DFT results

Hf6NbCr2In3 in Cmmm / r²SCAN / mean distance from Nb to its 8 nearest neighbours 2.861 Å
Pb3SnSeTe3 in P4/mmm, +2% biaxial strain in the (001) plane / LDA / volume 32.2 Å³ per atom
Ti2Ru3Bi2 in R3m, on the lattice of Ti2Ru3Sb2 / HSE06 / calculated smallest direct gap 1.262 eV
SrPtSb in P-6m2 / LDA / formation energy -0.95 eV per atom
ordered LiAl0.5Ga0.5I4 in C2, -1.5% uniaxial strain along [001] / DD-PBE0 / calculated band gap 4.86 eV
LaCd3Al2 in P6/mmm / HSE12s+SOC / calculated band gap 0.00 eV
CuCd2GaTe4 in I-42m / r²SCAN / lowest optical phonon at the zone centre (negative if imaginary) 44.99 cm⁻¹
ZrPdAl in Imma / HSE06 / volume 17.0 Å³ per atom
NiPtF6 in R-3 / HSE06 / formation energy -1.86 eV per atom
MgGeP2 in I-42d, +1.5% shear strain between [100] and [001] / HSE06 / mean distance to the nearest neighbour 2.380 Å / shortest distance from Ge to its first shell of neighbours 2.326 Å / longest distance from Ge to its first shell of neighbours 2.336 Å
VNi2Ag in P4/mmm / vdW-DF2 / formation energy 0.00 eV per atom
Ca2LaTaO6 in C2/m, +3.38% shear strain between [100] and [010] / MACE-MPA-0 (machine-learned potential) / energy relative to the unstrained cell 1.037 meV/atom / shear stress 0.682 GPa
BaMgTe2 in R-3m / PBEsol / volume 33.1 Å³ per atom
Pb3Cd2S3Te2 in R3m / r²SCAN / mean electron effective mass 0.22 electron masses
LaAgPdAu in Pmmm / TPSS / formation energy -0.40 eV per atom
CrPt in P4/mmm / LDA (remark: not the ground state; doubtful) / lowest optical phonon at the zone centre (negative if imaginary) 171.1 cm⁻¹
scandium triiodide in R-3, +3% biaxial strain in the (0001) plane, other dimensions held / HSE06+D3 / lowest optical phonon at the zone centre (negative if imaginary) 37.35 cm⁻¹
ordered MoS0.5Se0.5Te in R3m, +2.4% biaxial strain in the (0001) plane, other dimensions held / r2SCAN+rVV10 / energy relative to the unstrained cell 15.54 meV/atom / mean in-plane stress, positive in tension 4.470 GPa
La2Co2O3S2 in I4/mmm / HSE06 (remark: not the ground state) / net magnetic moment 0.67 μB per atom
CsCl-type PdIn, +2% biaxial strain in the (111) plane, other dimensions held / PBEsol (remark: without LO-TO splitting) / highest zone-center phonon frequency 141 cm⁻¹
LaCo2B2 in I4/mmm, -1% biaxial strain in the (001) plane / PBEsol (remark: without LO-TO splitting) / highest zone-center phonon frequency 625 cm⁻¹
10H-silicon carbide in P3m1, +1% uniaxial strain along [0001] / PBE0-1/3 / calculated smallest direct gap 5.501 eV [measured: unstrained SiC (cubic, F-43m): smallest direct gap 6.0 eV (300 K)]
Ga3AlSb4 in Pmm2 / r2SCAN+D3(BJ) (remark: doubtful: it includes the strain energy of another functional's geometry) / formation energy -0.21 eV per atom
Cd7S5Se2 in R3m / Stillinger-Weber (force field) / bulk modulus 59 GPa